crystal	space group	theory	remark	near-Fermi-level density of states (DOS, window half-width ≈ 0.2 eV) [states/eV per atom]
Ti2Si	P-62m, #189	GAM	-	0.543
Ir5TiSc4	P4/mmm, #123	HSEsol	doubtful	0.297